Relaxed structures from a DFT study of an O vacancy near the interface of SiO2 on the polar faces of 4H-SiC (model 3)

They can include metastable forms and reference structures, such as a clean host or a free molecule. Learned potentials proposed many of the starting structures, and made any amorphous part.

A periodic cell (C91H8O61Si119, charge +1, net moment 1 μB), relaxed in r2SCAN:
279
Lattice="11.0972 0 0 -0.4268 11.089 0 -0.2774 0.1456 26.3739" pbc="T T T"
C 4.109 4.537 0.548
C 3.243 7.533 0.554
C 0.014 0.081 0.733
C 8.005 0.814 0.655
C 5.009 1.553 0.682
C 1.939 2.214 0.732
C 10.109 3.037 0.72
C 7.12 3.787 0.682
C 1.131 5.248 0.726
C 5.481 9.675 0.679
C 9.278 5.995 0.795
C 6.29 6.733 0.752
C 0.311 8.199 0.787
C 8.496 9.005 0.815
C 2.386 10.441 0.819
Si 3.697 2.787 1.2
Si 2.845 5.774 1.227
Si 9.749 1.288 1.26
Si 6.716 2.051 1.304
Si 0.706 3.524 1.322
Si 8.833 4.267 1.32
Si 5.831 5.006 1.291
Si 8.009 7.228 1.341
Si 4.987 7.965 1.286
Si 4.161 10.914 1.27
Si -0.123 6.482 1.363
Si 2.004 8.69 1.364
Si 10.211 9.473 1.402
Si 7.157 10.208 1.356
Si 1.603 0.575 1.601
C 3.709 2.785 3.14
C 9.713 1.293 3.189
C 6.712 2.038 3.191
C 0.732 3.517 3.216
C 8.841 4.254 3.212
C 5.842 4.997 3.182
C 2.871 5.752 3.151
C -0.111 6.477 3.245
C 8.001 7.233 3.225
C 4.992 7.959 3.185
C 7.152 10.179 3.229
C 4.151 10.908 3.186
C 2.025 8.686 3.251
C 10.164 9.445 3.279
C 1.599 0.563 3.394
Si 6.286 0.314 3.836
Si 8.425 2.525 3.829
Si 5.421 3.273 3.807
Si 2.446 4.021 3.808
Si 7.561 5.49 3.829
Si 4.568 6.231 3.817
Si 6.708 8.448 3.838
Si 3.728 9.187 3.849
Si 3.329 1.07 3.867
Si 0.296 1.81 3.893
Si 10.552 4.752 3.853
Si 1.599 6.961 3.857
Si 9.713 7.712 3.872
Si 0.755 9.905 3.935
Si 8.866 10.669 3.864
C 6.292 0.304 5.733
C 8.428 2.521 5.731
C 5.433 3.265 5.712
C 2.454 4.01 5.72
C 10.564 4.747 5.75
C 7.568 5.483 5.729
C 4.577 6.225 5.72
C 6.712 8.437 5.735
C 3.732 9.183 5.747
C 3.321 1.057 5.759
C 0.312 1.797 5.777
C 1.604 6.959 5.755
C 9.712 7.703 5.765
C 0.754 9.911 5.811
C 8.86 10.657 5.759
Si 6.716 2.031 6.343
Si 5.857 4.991 6.342
Si 1.604 0.562 6.394
Si 9.706 1.294 6.377
Si 3.733 2.783 6.359
Si 0.751 3.522 6.377
Si 8.856 4.25 6.353
Si 2.879 5.727 6.366
Si -0.102 6.471 6.382
Si 7.999 7.207 6.361
Si 5.006 7.943 6.362
Si 2.034 8.676 6.399
Si 10.136 9.423 6.403
Si 7.148 10.157 6.362
Si 4.164 10.903 6.371
C 6.718 2.022 8.232
C 3.73 2.774 8.248
C 8.869 4.248 8.241
C 5.859 4.986 8.235
C 8.01 7.202 8.249
C 1.603 0.555 8.294
C 9.715 1.283 8.258
C 0.759 3.513 8.274
C 2.878 5.721 8.264
C -0.093 6.472 8.279
C 5.007 7.933 8.256
C 2.033 8.673 8.293
C 10.143 9.419 8.299
C 7.154 10.143 8.255
C 4.16 10.894 8.258
Si 7.154 3.756 8.837
Si 10.986 0.057 8.922
Si 8.008 0.784 8.859
Si 5.002 1.537 8.865
Si 2.038 2.282 8.914
Si 10.146 3.004 8.878
Si 4.151 4.489 8.885
Si 1.178 5.235 8.914
Si 9.296 5.978 8.88
Si 6.305 6.712 8.866
Si 3.305 7.433 8.914
Si 0.327 8.191 8.936
Si 8.44 8.914 8.911
Si 5.441 9.658 8.876
Si 2.457 10.399 8.906
C 8.007 0.769 10.737
C 7.163 3.756 10.709
C 4.997 1.531 10.755
C 2.047 2.278 10.833
C 10.153 2.989 10.768
C 4.147 4.483 10.788
C 1.175 5.227 10.827
C 9.316 5.977 10.773
C 6.315 6.71 10.752
C 3.301 7.417 10.83
C 8.453 8.898 10.828
C 5.442 9.646 10.766
C 2.459 10.393 10.806
C -0.54 11.146 10.841
C 0.337 8.196 10.862
Si 6.726 2.021 11.281
Si 8.883 4.244 11.324
Si 5.873 4.984 11.319
Si 1.61 0.544 11.424
Si 9.673 1.288 11.43
Si 0.745 3.5 11.431
Si 8.021 7.154 11.436
Si 5.022 7.915 11.387
Si 7.156 10.135 11.376
Si 4.173 10.886 11.381
Si 3.764 2.773 11.461
Si 2.871 5.688 11.483
Si -0.089 6.466 11.467
Si 2.055 8.677 11.473
Si 10.148 9.423 11.495
C 6.725 2.001 13.093
C 5.854 4.99 13.146
C 8.918 4.252 13.156
C 1.62 0.557 13.316
C 0.725 3.486 13.34
C 5.028 7.884 13.268
C 7.147 10.109 13.251
C 4.197 10.882 13.278
C 9.628 1.293 13.375
C -0.064 6.468 13.396
C 8.024 7.109 13.373
C 2.094 8.69 13.409
C 3.803 2.771 13.454
C 2.865 5.655 13.469
C 10.16 9.439 13.461
Si 6.339 0.336 13.762
Si 6.74 8.358 13.841
Si 3.368 1.02 13.886
Si 0.262 1.753 13.861
Si 8.289 2.651 13.873
Si 5.659 3.298 13.9
Si 10.532 4.738 13.911
Si 7.54 5.266 13.896
Si 4.629 6.149 13.88
Si 1.644 6.975 14.046
Si 9.714 7.668 14.019
Si 3.858 9.159 13.953
Si 0.815 9.939 13.999
Si 8.79 10.643 13.981
Si 2.409 3.878 14.078
C 7.169 3.725 15.124
O 6.478 0.563 15.379
O 0.215 1.693 15.503
O 4.811 6.025 15.502
H 9.702 7.645 15.504
O 6.682 8.297 15.468
O 3.391 0.887 15.55
O 10.313 4.745 15.562
O 4.195 9.21 15.612
O 8.492 10.632 15.616
O 1.717 7.183 15.69
O 1.083 10.097 15.674
O 2.114 3.491 15.752
H 7.179 3.721 16.209
Si 7.162 11.113 16.426
Si 5.55 8.818 16.498
Si 2.085 11.047 16.485
Si 1.05 2.536 16.57
Si 10.597 4.811 17.149
Si 4.704 6.162 17.097
Si 1.828 6.824 17.264
O 6.32 10.009 17.28
O 8.048 1.22 17.387
O 1.613 1.155 17.484
O 5.216 7.637 17.538
O 0.084 3.333 17.573
O 0.662 5.802 17.587
O 3.185 6.029 17.58
O 5.541 4.981 17.773
O 2.742 10.556 17.89
O 9.381 5.392 18.042
O 1.682 8.024 18.352
O 7.072 3.216 18.814
Si 2.126 0.203 18.927
Si 7.646 1.712 18.851
Si 5.747 4.091 19.091
O 10.393 7.686 19.333
O 4.464 3.128 19.365
Si 9.647 6.227 19.438
O 6.516 0.752 19.506
O 0.706 10.141 19.48
Si 0.712 8.457 19.588
O 8.991 1.668 19.752
O 2.653 1.278 19.969
O 8.181 6.507 20.017
O 5.977 5.043 20.37
O 10.509 5.218 20.389
Si 3.764 2.338 20.598
O 5.96 7.664 20.74
Si 6.833 6.32 20.867
Si 6.183 0.623 21.092
O 1.17 8.076 21.102
O 4.84 1.465 21.414
Si 8.948 1.747 21.366
O 5.506 10.178 21.452
O 3.086 3.388 21.587
O 3.613 8.332 21.728
O 9.342 3.247 21.802
Si 10.4 4.471 21.825
Si 5.209 8.625 21.829
O 7.447 1.322 21.853
O 9.995 0.691 21.988
O 2.446 5.94 22.001
Si 2.279 7.548 22.189
O 0.729 3.975 22.375
O 7.221 6.046 22.409
Si 2.279 4.417 22.535
O 9.827 5.553 22.865
O 8.685 9.664 23.274
Si 9.429 11.101 23.444
Si 8.393 5.89 23.492
O 1.956 7.835 23.788
O 2.785 4.293 24.079
O -0.189 11.08 24.094
O 8.658 7.266 24.271
O 8.959 0.914 24.43
Si 8.064 8.729 24.446
O 5.383 4.395 24.573
O 7.99 4.791 24.583
O 6.467 8.592 24.642
O 3.967 9.182 24.636
O 5.965 11.079 24.629
O 6.958 2.426 24.667
O 3.984 6.518 24.678
Si 3.941 4.934 25.05
Si 3.099 7.845 25.003
Si 7.531 1.024 25.18
Si 6.785 3.916 25.209
Si 5.384 9.687 25.219
Si 0.79 0.423 25.546
O 1.343 1.996 25.684
O 8.591 9.429 25.794
O 1.711 10.568 25.764
H 4.749 1.674 25.957
H 9.861 3.213 25.995
H 0.785 5.385 26.001
H 6.035 6.875 26.031
H 9.044 6.151 26.082
H 0.031 8.357 26.063

A periodic cell (C91H8O61Si119, charge +2), relaxed in HSE06:
279
Lattice="11.0972 0 0 -0.4268 11.089 0 -0.2774 0.1456 26.3739" pbc="T T T"
C 4.103 4.524 0.575
C 3.212 7.513 0.582
C 11.077 0.076 0.695
C 7.979 0.794 0.684
C 4.989 1.54 0.697
C 1.917 2.204 0.733
C 10.088 3.029 0.736
C 7.105 3.767 0.725
C 1.111 5.232 0.734
C 0.281 8.179 0.747
C 5.469 9.646 0.68
C 9.246 5.988 0.809
C 6.263 6.72 0.756
C 8.377 8.957 0.755
C 2.357 10.428 0.808
Si 3.674 2.773 1.222
Si 9.726 1.285 1.276
Si 6.69 2.036 1.337
Si 0.686 3.511 1.341
Si 5.813 4.988 1.32
Si 2.822 5.752 1.252
Si 4.956 7.942 1.306
Si 10.15 9.454 1.295
Si 4.125 10.907 1.283
Si 8.818 4.256 1.351
Si -0.148 6.467 1.367
Si 7.966 7.2 1.378
Si 1.966 8.681 1.368
Si 7.12 10.196 1.401
Si 1.572 0.56 1.599
C 3.683 2.774 3.148
C 9.687 1.284 3.191
C 6.685 2.026 3.211
C 0.709 3.508 3.225
C 8.82 4.245 3.23
C 5.819 4.989 3.198
C 2.847 5.739 3.161
C -0.137 6.468 3.243
C 7.965 7.216 3.243
C 4.962 7.949 3.191
C 1.988 8.676 3.243
C 10.101 9.426 3.201
C 7.114 10.171 3.249
C 4.124 10.894 3.186
C 1.564 0.55 3.386
Si 8.402 2.515 3.842
Si 5.394 3.263 3.822
Si 2.421 4.01 3.821
Si 4.542 6.221 3.831
Si 6.254 0.307 3.855
Si 3.297 1.058 3.87
Si 0.27 1.803 3.899
Si 10.531 4.745 3.864
Si 7.537 5.476 3.851
Si 1.571 6.95 3.86
Si 9.682 7.703 3.863
Si 6.677 8.437 3.855
Si 3.694 9.177 3.853
Si 0.704 9.89 3.907
Si 8.836 10.659 3.858
C 6.266 0.297 5.739
C 8.407 2.514 5.734
C 5.409 3.259 5.716
C 2.432 4.004 5.722
C 7.546 5.476 5.737
C 4.554 6.22 5.723
C 1.581 6.953 5.749
C 6.686 8.431 5.739
C 3.704 9.177 5.743
C 8.839 10.649 5.748
C 3.294 1.048 5.754
C 0.288 1.792 5.775
C 10.543 4.744 5.751
C 9.689 7.701 5.753
C 0.718 9.902 5.785
Si 6.693 2.026 6.348
Si 5.834 4.986 6.347
Si 1.576 0.553 6.387
Si 9.685 1.286 6.376
Si 3.709 2.776 6.361
Si 0.729 3.517 6.379
Si 8.837 4.244 6.357
Si 2.856 5.723 6.368
Si -0.124 6.469 6.38
Si 7.978 7.203 6.361
Si 4.98 7.939 6.365
Si 2.005 8.672 6.391
Si 10.11 9.417 6.401
Si 7.126 10.152 6.363
Si 4.137 10.897 6.373
C 6.701 2.02 8.229
C 3.71 2.771 8.242
C 8.853 4.246 8.237
C 5.841 4.985 8.231
C 7.993 7.202 8.242
C 4.987 7.934 8.25
C 7.137 10.142 8.248
C 1.583 0.551 8.283
C 9.697 1.28 8.251
C 0.741 3.511 8.269
C 2.858 5.721 8.257
C -0.111 6.473 8.271
C 2.011 8.674 8.282
C 10.123 9.418 8.29
C 4.14 10.892 8.252
Si 7.139 3.755 8.831
Si 10.968 0.056 8.917
Si 7.992 0.783 8.853
Si 4.984 1.536 8.859
Si 2.019 2.28 8.908
Si 10.129 3.002 8.873
Si 4.132 4.488 8.877
Si 1.159 5.234 8.908
Si 9.28 5.978 8.874
Si 6.288 6.712 8.857
Si 3.285 7.434 8.906
Si 0.308 8.192 8.932
Si 8.422 8.914 8.907
Si 5.425 9.659 8.869
Si 2.438 10.399 8.899
C 7.997 0.771 10.727
C 4.983 1.534 10.743
C 7.154 3.758 10.697
C 6.304 6.715 10.735
C 10.969 0.06 10.831
C 2.033 2.283 10.822
C 10.141 2.991 10.76
C 4.133 4.487 10.771
C 1.161 5.231 10.816
C 9.305 5.981 10.762
C 3.288 7.422 10.817
C 8.441 8.901 10.82
C 5.431 9.651 10.754
C 2.445 10.398 10.795
C 0.324 8.201 10.853
Si 6.714 2.023 11.264
Si 8.875 4.248 11.314
Si 5.862 4.987 11.293
Si 1.596 0.549 11.411
Si 9.661 1.293 11.424
Si 3.752 2.778 11.446
Si 0.731 3.506 11.422
Si 8.009 7.157 11.423
Si 5.011 7.921 11.368
Si 7.145 10.14 11.366
Si 4.162 10.89 11.37
Si 2.859 5.692 11.466
Si -0.101 6.47 11.458
Si 2.043 8.683 11.461
Si 10.135 9.429 11.489
C 6.717 2.006 13.072
C 8.918 4.263 13.146
C 5.847 4.994 13.113
C 5.024 7.892 13.244
C 7.14 10.119 13.24
C 1.609 0.568 13.301
C 0.716 3.499 13.332
C 4.19 10.888 13.266
C 9.618 1.307 13.369
C 3.799 2.781 13.428
C 2.86 5.662 13.443
C -0.069 6.48 13.385
C 8.016 7.11 13.353
C 2.089 8.7 13.393
C 10.149 9.451 13.453
Si 6.332 0.345 13.751
Si 8.278 2.662 13.85
Si 4.626 6.156 13.841
Si 6.737 8.365 13.816
Si 3.359 1.032 13.859
Si 0.254 1.766 13.851
Si 5.652 3.306 13.868
Si 10.526 4.755 13.913
Si 7.529 5.271 13.867
Si 3.857 9.163 13.936
Si 1.644 6.984 14.021
Si 9.704 7.677 14.001
Si 0.81 9.95 13.984
Si 8.779 10.658 13.976
Si 2.406 3.888 14.052
C 7.155 3.734 15.088
O 6.47 0.585 15.367
O 6.699 8.31 15.442
O 3.383 0.917 15.521
O 0.221 1.713 15.495
O 4.829 6.039 15.457
H 9.684 7.655 15.485
O 10.319 4.794 15.577
O 4.209 9.197 15.593
O 8.477 10.675 15.613
O 2.121 3.509 15.726
O 1.746 7.187 15.663
O 1.09 10.116 15.658
H 7.158 3.73 16.172
Si 7.142 11.137 16.422
Si 1.062 2.563 16.548
Si 5.565 8.812 16.472
Si 2.087 11.077 16.456
Si 4.747 6.145 17.047
Si 10.642 4.861 17.156
Si 1.891 6.842 17.231
O 6.312 10.013 17.261
O 7.997 1.239 17.415
O 1.625 1.178 17.472
O 3.234 6.027 17.548
O 5.271 7.611 17.51
O 0.119 3.375 17.561
O 0.716 5.845 17.589
O 5.561 4.915 17.673
O 2.784 10.609 17.848
O 9.48 5.455 18.123
O 1.793 8.059 18.306
Si 2.192 0.256 18.898
Si 7.664 1.727 18.893
O 7.097 3.24 18.929
Si 5.787 4.168 19.07
O 4.538 3.204 19.446
Si 9.787 6.285 19.51
O -0.496 7.709 19.483
O 0.838 10.168 19.509
O 6.592 0.714 19.586
Si 0.927 8.494 19.606
O 9.028 1.711 19.771
O 2.721 1.337 19.932
O 8.322 6.627 20.083
O 5.974 5.328 20.185
O 10.585 5.265 20.493
Si 3.831 2.348 20.616
Si 7.017 6.285 20.94
O 1.601 8.163 21.062
Si 6.263 0.661 21.169
O 4.865 1.412 21.425
Si 9.005 1.796 21.38
O 6.406 7.714 21.386
O 3.186 3.362 21.654
O 5.692 10.229 21.694
O 7.489 1.451 21.888
O 9.493 3.247 21.86
Si 10.517 4.495 21.907
O 9.976 0.664 21.994
O 2.636 5.941 22.022
O 3.986 8.241 22.157
Si 5.499 8.731 22.205
O 7.412 5.5 22.291
Si 2.513 7.538 22.26
O 0.857 4.018 22.412
Si 2.405 4.427 22.566
O 9.959 5.525 23.025
O 8.804 9.586 23.273
Si 9.446 11.077 23.443
Si 8.441 5.695 23.499
O 1.993 7.788 23.81
O 6.212 8.766 23.815
O 2.869 4.305 24.116
O 8.324 7.175 24.12
O -0.179 11.113 24.086
Si 7.875 8.676 24.204
O 8.911 0.777 24.456
O 5.457 4.452 24.617
O 6.966 2.408 24.698
O 8.093 4.69 24.682
O 4.039 6.539 24.739
O 3.901 9.193 24.708
O 5.886 11.125 24.652
Si 3.999 4.946 25.099
Si 3.082 7.813 25.066
Si 7.511 1.005 25.223
Si 5.296 9.76 25.224
Si 6.816 3.889 25.267
Si 0.79 0.454 25.541
O 1.335 2.016 25.697
O 7.797 9.242 25.7
O 1.695 10.588 25.771
H 4.731 1.674 25.973
H 9.84 3.217 26.014
H 0.774 5.362 26.011
H 6.014 6.851 26.034
H 0.049 8.294 26.024
H 8.99 6.145 26.097

A periodic cell (C91H8O61Si119, charge +1, net moment 1 μB), relaxed in HSE06:
279
Lattice="11.0972 0 0 -0.4268 11.089 0 -0.2774 0.1456 26.3739" pbc="T T T"
C 4.106 4.532 0.575
C 3.241 7.526 0.575
C 0.01 0.08 0.749
C 8.003 0.811 0.678
C 5.008 1.551 0.702
C 1.935 2.21 0.745
C 10.107 3.035 0.741
C 7.118 3.785 0.703
C 1.13 5.244 0.747
C 5.486 9.666 0.679
C 9.275 5.992 0.812
C 6.289 6.733 0.764
C 0.308 8.195 0.8
C 8.488 8.999 0.818
C 2.381 10.439 0.824
Si 3.693 2.782 1.222
Si 2.844 5.771 1.249
Si 9.746 1.287 1.281
Si 6.713 2.048 1.323
Si 0.705 3.52 1.343
Si 8.831 4.265 1.34
Si 5.828 5.005 1.307
Si 4.984 7.963 1.298
Si 4.161 10.907 1.277
Si -0.126 6.479 1.38
Si 8.006 7.227 1.36
Si 2.002 8.688 1.378
Si 10.205 9.469 1.41
Si 7.152 10.202 1.37
Si 1.601 0.57 1.619
C 9.711 1.291 3.204
C 6.71 2.037 3.207
C 3.706 2.783 3.155
C 0.731 3.515 3.234
C 8.839 4.252 3.229
C 5.84 4.997 3.196
C 2.87 5.749 3.168
C 7.998 7.231 3.241
C 4.99 7.957 3.196
C 7.148 10.177 3.242
C 4.15 10.904 3.193
C -0.113 6.475 3.26
C 2.022 8.685 3.262
C 10.159 9.442 3.286
C 1.597 0.56 3.41
Si 6.283 0.311 3.845
Si 8.423 2.523 3.841
Si 5.419 3.271 3.817
Si 2.444 4.019 3.821
Si 7.559 5.488 3.841
Si 4.566 6.231 3.828
Si 6.704 8.446 3.848
Si 3.329 1.066 3.877
Si 0.294 1.808 3.905
Si 10.551 4.75 3.865
Si 1.597 6.959 3.868
Si 9.71 7.711 3.881
Si 3.726 9.185 3.857
Si 0.751 9.902 3.943
Si 8.862 10.667 3.873
C 6.29 0.302 5.739
C 8.427 2.519 5.739
C 5.431 3.264 5.719
C 2.453 4.009 5.729
C 7.567 5.482 5.737
C 4.576 6.224 5.727
C 6.71 8.435 5.742
C 3.32 1.055 5.766
C 0.31 1.796 5.786
C 10.563 4.747 5.758
C 1.603 6.958 5.762
C 9.71 7.702 5.772
C 3.73 9.182 5.753
C 0.751 9.909 5.817
C 8.859 10.655 5.766
Si 6.714 2.029 6.346
Si 5.856 4.99 6.346
Si 1.603 0.561 6.397
Si 9.704 1.292 6.381
Si 3.732 2.782 6.363
Si 0.75 3.521 6.382
Si 8.855 4.249 6.356
Si 2.878 5.726 6.37
Si -0.103 6.47 6.386
Si 7.998 7.206 6.364
Si 5.004 7.943 6.365
Si 2.033 8.675 6.403
Si 10.135 9.422 6.407
Si 7.146 10.156 6.365
Si 4.162 10.902 6.375
C 6.718 2.021 8.233
C 3.729 2.773 8.249
C 8.87 4.248 8.242
C 5.858 4.986 8.236
C 8.01 7.202 8.25
C 1.602 0.554 8.296
C 9.714 1.282 8.259
C 0.759 3.513 8.276
C 2.878 5.721 8.265
C -0.092 6.472 8.28
C 5.006 7.933 8.257
C 2.033 8.672 8.295
C 10.142 9.419 8.3
C 7.153 10.142 8.255
C 4.159 10.893 8.259
Si 7.154 3.755 8.833
Si 10.986 0.057 8.921
Si 8.008 0.783 8.855
Si 5.001 1.536 8.862
Si 2.038 2.282 8.913
Si 10.146 3.003 8.875
Si 4.15 4.489 8.882
Si 1.178 5.235 8.913
Si 9.296 5.978 8.877
Si 6.305 6.711 8.861
Si 3.305 7.433 8.912
Si 0.327 8.192 8.936
Si 8.439 8.913 8.909
Si 5.441 9.657 8.873
Si 2.456 10.399 8.904
C 8.009 0.768 10.731
C 4.996 1.53 10.749
C 7.165 3.755 10.701
C 6.316 6.711 10.742
C 2.047 2.28 10.829
C 10.154 2.988 10.764
C 4.146 4.483 10.78
C 1.175 5.228 10.823
C 9.318 5.978 10.766
C 3.301 7.417 10.825
C 8.454 8.897 10.824
C 5.443 9.646 10.761
C 2.459 10.394 10.801
C -0.541 11.147 10.836
C 0.337 8.197 10.859
Si 6.726 2.02 11.268
Si 8.886 4.244 11.313
Si 5.874 4.983 11.302
Si 1.61 0.545 11.414
Si 9.672 1.289 11.425
Si 0.745 3.502 11.424
Si 8.022 7.153 11.426
Si 5.023 7.915 11.376
Si 7.157 10.135 11.367
Si 4.174 10.886 11.373
Si 3.765 2.774 11.453
Si 2.872 5.688 11.475
Si -0.088 6.467 11.46
Si 2.056 8.678 11.465
Si 10.148 9.425 11.49
C 6.726 1.999 13.077
C 8.923 4.254 13.144
C 5.856 4.989 13.124
C 7.148 10.109 13.241
C 1.619 0.561 13.303
C 0.725 3.491 13.332
C 5.031 7.882 13.253
C 4.198 10.881 13.269
C 9.626 1.299 13.369
C 3.809 2.773 13.441
C -0.061 6.471 13.386
C 8.025 7.103 13.358
C 2.097 8.692 13.397
C 2.866 5.655 13.455
C 10.159 9.443 13.452
Si 6.341 0.335 13.751
Si 0.262 1.757 13.848
Si 6.744 8.356 13.822
Si 3.368 1.022 13.869
Si 8.287 2.654 13.853
Si 5.662 3.299 13.876
Si 10.533 4.744 13.906
Si 7.54 5.263 13.873
Si 4.633 6.146 13.859
Si 3.863 9.157 13.939
Si 1.648 6.978 14.03
Si 9.713 7.67 14.002
Si 0.816 9.943 13.984
Si 8.788 10.649 13.974
Si 2.412 3.879 14.061
C 7.167 3.727 15.096
O 6.477 0.566 15.366
O 6.698 8.294 15.447
O 3.385 0.895 15.531
O 0.222 1.699 15.49
O 4.825 6.012 15.478
H 9.695 7.65 15.486
O 10.313 4.764 15.56
O 4.21 9.192 15.593
O 8.486 10.652 15.608
O 2.119 3.493 15.732
O 1.728 7.187 15.672
O 1.081 10.108 15.656
H 7.171 3.723 16.18
Si 7.151 11.114 16.418
Si 5.562 8.802 16.473
Si 2.072 11.066 16.465
Si 1.055 2.546 16.551
Si 10.614 4.83 17.144
Si 4.723 6.143 17.071
Si 1.85 6.832 17.243
O 6.318 9.996 17.26
O 8.006 1.21 17.407
O 1.614 1.165 17.469
O 5.251 7.612 17.511
O 0.097 3.348 17.554
O 0.688 5.812 17.571
O 3.205 6.038 17.557
O 5.536 4.945 17.747
O 2.743 10.574 17.859
O 9.425 5.415 18.07
O 1.715 8.032 18.329
Si 2.144 0.216 18.909
Si 7.622 1.69 18.879
O 7.049 3.196 18.864
Si 5.747 4.112 19.103
O 4.461 3.175 19.424
O 10.473 7.679 19.398
O 6.507 0.719 19.547
Si 9.704 6.232 19.475
O 0.747 10.145 19.479
Si 0.79 8.465 19.595
O 8.973 1.643 19.765
O 2.673 1.289 19.947
O 8.244 6.527 20.057
O 5.988 5.135 20.32
O 10.546 5.208 20.419
Si 3.759 2.343 20.621
O 6.082 7.755 20.752
Si 6.871 6.37 20.87
Si 4.888 8.822 20.945
Si 6.184 0.629 21.14
O 1.346 8.119 21.083
O 4.829 1.46 21.431
Si 8.946 1.744 21.377
O 3.05 3.351 21.628
O 5.538 10.185 21.582
O 9.349 3.242 21.793
O 7.442 1.349 21.874
Si 10.399 4.466 21.852
O 3.792 8.179 21.949
O 9.985 0.691 22.009
O 2.429 5.906 22.017
Si 2.349 7.512 22.232
O 0.711 3.968 22.438
O 7.204 6.046 22.41
Si 2.264 4.394 22.575
O 9.797 5.546 22.874
O 8.717 9.655 23.289
Si 8.366 5.892 23.5
Si 9.431 11.1 23.465
O 1.964 7.805 23.809
O 2.781 4.287 24.111
O -0.188 11.107 24.112
O 8.624 7.267 24.277
Si 8.031 8.732 24.429
O 8.947 0.891 24.452
O 6.425 8.623 24.526
O 5.37 4.37 24.602
O 7.964 4.802 24.596
O 6.978 2.43 24.691
O 3.988 6.505 24.715
O 3.936 9.186 24.676
O 5.938 11.104 24.662
Si 3.106 7.834 25.027
Si 3.939 4.925 25.079
Si 7.525 1.021 25.206
Si 6.779 3.913 25.231
Si 5.37 9.688 25.201
Si 0.788 0.434 25.567
O 1.341 2 25.718
O 8.519 9.41 25.802
O 1.703 10.579 25.791
H 4.75 1.676 25.978
H 9.86 3.211 26.018
H 0.786 5.38 26.024
H 6.034 6.881 26.043
H 9.034 6.152 26.1
H 0.03 8.35 26.077
